Within optB88-vdW, Ca<sub>4</sub>SO<sub>3</sub>Cl<sub>4</sub> (space group C2) (remark: doubtful: it includes the strain energy of another functional's geometry) is found to have an energy relative to the composition-weighted average of CaOCl and CaSCl in their C2/m forms of 16.23 meV/atom.